First-principles data

With r2SCAN+rVV10, we obtain for one silicon atom on defect-free free-standing single-layer hexagonal BN (at the TS for diffusion through the layer) (remark: bonds of the sheet break open) a distortion energy of the sheet of 12.77 eV and a total spin magnetic moment of 0.00 Bohr magnetons.